rev-vdW-DF2 run on TiAl2Si (Cmcm) finished: formation energy = -0.3 eV per atom
r²SCAN run on SnGeO4 (Cmmm) finished: formation energy = -1.8 eV per atom
rVV10 run on In2Sb2SeSTe4 (P2/m) finished: formation energy = -0.2 eV per atom
AM05 run on Al3PSb2 (P3m1) finished: formation energy = -0.2 eV per atom